According to GGA-PBEsol, H on N's site in beta-Si3N4 in P63/m (2c (on the threefold axis) N site, charge +2) (remark: its small supercell probably lowers the symmetry; rough, as a distortion around the defect is nearly unstable) has an on-site IFC of H (softest axis) of 2.5 eV/Å², an intermediate principal on-site spring constant k_mid of hydrogen of 4.0 eV/Å² and a maximum principal value of the onsite force-constant tensor Φii of the hydrogen atom of 4.8 eV/Å². At the GGA-PBEsol level, H on O's site in wurtzite BeO in P63mc (charge -1, H relaxed off the site, like an interstitial beside a vacancy) shows an on-site IFC of H (softest axis) of 7.4 eV/Å², an intermediate principal on-site spring constant k_mid of hydrogen of 9.7 eV/Å² and a maximum principal value of the onsite force-constant tensor Φii of the hydrogen atom of 19.1 eV/Å².